According to r2SCAN-L, Pt2AuCu2Pd3 [C2/m] (remark: doubtful: it includes the strain energy of another functional's geometry) has a mixing energy relative to Pt2AuCu5 and Pt2AuPd5 in the I4/mmm structure of -3.723 meV atom⁻¹.